HSE06 on r²SCAN geometries predicts that an In atom (bonded to 4 O at 2.01 to 2.10 Å) in low-density amorphous InGaZnO4 (4.75 g/cm³) (defect-free, quenched sample 8) (remark: such values missed their lab check, which had only other elements; a learned potential made the glass) has a quadrupole coupling C_Q of ¹¹⁵In of -124 MHz.
transition-state theory on ωB97M-V//r²SCAN+rVV10 gives the reaction OH* + nPrCOOH → C4H7O2* + H2O (nPrCOOH = butanoic acid) on a-SiO2 with a surface OH coverage of 4.1 per nm² (1.45 nm² cell, gas at 10 Pa) (remark: not checked against measurements; one patch of a glass that a learned potential made; the slab has a lower form) a Arrhenius activation energy of desorption of the gaseous product (250 °C) of 0.46 eV and a log10 of the rate constant of desorption of the gaseous product in s⁻¹ (250 °C) of 11.2.